Compound & Space group & Method & Result \\
\hline
magnesium cyanamide & No. 166 & HSE06 & calculated lowest direct bandgap 5.90 eV \\
Ga$_6$S$_7$ & No. 164 & DD-RSH-CAM with spin-orbit coupling & offset of the lowest direct gap above the band gap calculated with DD-RSH-CAM 0.00 eV \\